Calculated properties

GW (G0W0@r2SCAN) run on zirconium(IV) molybdate (#12) finished: theoretical least direct gap = 5.05 eV, quasiparticle weight at valence top = 0.74, quasiparticle weight at conduction bottom = 0.79, theoretical band gap with spin-orbit coupling = 4.85 eV, theoretical least direct gap with spin-orbit coupling = 5.03 eV
DFT-r2SCAN run on LaRh5Ge2 (Immm) finished: elastic constant (C44) = 37.0 GPa, elastic constant (C55) = 101 GPa, elastic constant (C66) = 51.4 GPa
r2SCAN+U run on BaCu2(TeO3)2Cl2 (P21) finished: energy above hull = 0.0 meV/atom, density = 4.97 g/cm³, formation energy with spin-orbit coupling = -1.477 eV/atom
DFT-r2SCAN run on Y₂Ir₄AlSi₃ (yttrium iridium aluminum silicide) (#115) finished: states at the Fermi level = 0.58 per eV per atom
DFT-r2SCAN run on Nb-Fe-Rh compound Nb₂Fe₃Rh (#194) finished: states at the Fermi level per eV per atom of its element (Nb 4d) = 1.42, states at the Fermi level per eV per atom of its element (Fe 3d) = 0.63, states at the Fermi level per eV per atom of its element (Rh 4d) = 0.71
DFT-r2SCAN run on La₂ScPt₇P₃ (lanthanum scandium platinum phosphide) (#119) finished: unscreened plasma energy of free electrons = 3.02 eV, least unscreened plasma energy over polarisations = 1.92 eV, lowest plasmon = 14.09 eV, sunlight absorbed by an opaque piece = 49 %, daylight through a 10 nm film = 23 %, width of hyperbolic range = 0.00 eV
DFT-r2SCAN run on Y₃LiGeS₇ (#173) finished: electron density of states mass = 1.5 m_e, effective density of conduction states at 300 K = 4.4e+19 per cm³, distance to the next conduction band = 0.35 eV, hole mass = 1.9 m_e, hole density of states mass = 2.7 m_e, effective density of valence states at 300 K = 1.1e+20 per cm³
DFT-r2SCAN run on AgSn (Cmcm) finished: width of hyperbolic range = 0.00 eV, mean interband ε2 from 800 to 2500 nm = 49